compound & symmetry & theory & result & lab value \\
\hline
HfSe$_2$S & P2$_1$/m, monoclinic & r2SCAN+rVV10 & density ρ 6.86 g cm⁻³; formation energy ΔE$_{cp}$ relative to the most competing phases -6 meV atom⁻¹; crystal binding energy relative to isolated atoms 5.06 eV per atom & - \\
SrYMgFeO$_6$ & Pc, monoclinic & r2SCAN+U & density ρ 5.23 g cm⁻³; formation energy ΔE$_{cp}$ relative to the most competing phases 53 meV atom⁻¹ & - \\
Pt$_2$Sn$_3$Sb & Pn-3m, cubic & r2SCAN & density ρ 10.40 g cm⁻³; formation energy ΔE$_{cp}$ relative to the most competing phases 105 meV atom⁻¹; crystal binding energy relative to isolated atoms 4.31 eV per atom; DOS(E$_F$) 0.55 per eV per atom & - \\
Lu2I5Cl & C2 & r2SCAN & density ρ 3.91 g cm⁻³; crystal binding energy relative to isolated atoms 3.74 eV per atom & - \\
Zr$_2$CuGa$_3$ & Cm, monoclinic & r2SCAN & density ρ 7.49 g cm⁻³; formation energy ΔE$_{cp}$ relative to the most competing phases -7 meV atom⁻¹; crystal binding energy relative to isolated atoms 4.56 eV per atom; DOS(E$_F$) 0.33 per eV per atom & - \\
hafnium tungstate & Pma2, orthorhombic & r2SCAN & density ρ 7.66 g cm⁻³; formation energy ΔE$_{cp}$ relative to the most competing phases 115 meV atom⁻¹; crystal binding energy relative to isolated atoms 6.70 eV per atom & - \\
Ac$_2$ThSc$_3$Bi$_4$Sb$_2$ & C2/m, monoclinic & r2SCAN & density ρ 8.20 g cm⁻³; formation energy ΔE$_{cp}$ relative to the most competing phases 59 meV atom⁻¹; crystal binding energy relative to isolated atoms 4.30 eV per atom; DOS(E$_F$) 0.25 per eV per atom & - \\
NbSbO$_4$ & C2/c, monoclinic & r2SCAN & density ρ 5.84 g cm⁻³; formation energy ΔE$_{cp}$ relative to the most competing phases 107 meV atom⁻¹; crystal binding energy relative to isolated atoms 5.58 eV per atom & NbSbO4 (stibiocolumbite, Pna21): density = 5.68 g/cm³ (calculated from unit cell, X-ray) \\
Y2AsTe & R-3m & r2SCAN+rVV10 & density ρ 5.92 g cm⁻³; formation energy ΔE$_{cp}$ relative to the most competing phases 13 meV atom⁻¹; crystal binding energy relative to isolated atoms 5.34 eV per atom; DOS(E$_F$) 0.38 per eV per atom & - \\
Ta7Fe9Sb8 & P-42m & r2SCAN & density ρ 11.05 g cm⁻³; crystal binding energy relative to isolated atoms 5.03 eV per atom & - \\
Nb$_9$Ge$_2$Sb & P-3c1, trigonal & r2SCAN & density ρ 8.71 g cm⁻³; formation energy ΔE$_{cp}$ relative to the most competing phases 34 meV atom⁻¹; crystal binding energy relative to isolated atoms 6.03 eV per atom; DOS(E$_F$) 0.97 per eV per atom & - \\
Tl$_5$SrTiNbSe$_8$ & P2$_1$, monoclinic & r2SCAN+rVV10 & density ρ 6.41 g cm⁻³; formation energy ΔE$_{cp}$ relative to the most competing phases 33 meV atom⁻¹; crystal binding energy relative to isolated atoms 3.88 eV per atom & - \\